Calculated properties

compound, space group, functional, result, measured
MgI3SCN, Pmn2_1, hybrid DFT (HSE06), computed direct band gap 1.47 eV, -
ordered Na0.5Li0.5O, P6_3/mmc, hybrid DFT (HSE06), computed direct band gap 3.71 eV, -
ZnSiP2S8, P-42m, hybrid DFT (HSE06), computed direct band gap 2.51 eV, -
Ca2SbH, Cmcm, hybrid DFT (HSE06), computed direct band gap 1.90 eV; computed band gap with SOC 1.45 eV; mass density 3.49 g cm⁻³; decomposition energy (negative if stable) 24 meV per atom, -
Bi2S2IBr, P2_1/m, HSE06+D3, computed direct band gap 1.83 eV; mass density 6.13 g cm⁻³; decomposition energy (negative if stable) 82 meV per atom, -
CuYCs2Br6, Fm-3m, hybrid DFT (HSE06), computed direct band gap 4.38 eV, -
Bi2Br3Cl3, P312, hybrid DFT (HSE06), computed direct band gap 3.52 eV, -
MoRbAsO6, Ima2, hybrid DFT (HSE06), computed direct band gap 3.55 eV, -
PdTl2I4, P4/mmm, hybrid DFT (HSE06), computed direct band gap 1.46 eV, -
HgAs2O6, P-31m, hybrid DFT (HSE06), computed direct band gap 3.44 eV, -
Al4Sb2O9, P-3c1, hybrid DFT (HSE06), computed direct band gap 5.22 eV; computed band gap with SOC 4.40 eV, -
HgK2I4, P-4m2, hybrid DFT (HSE06), computed direct band gap 1.68 eV; mass density 3.90 g cm⁻³; decomposition energy (negative if stable) 54 meV per atom, HgK2I4 (phase not stated): density = 4.29 g/cm³ (298 K)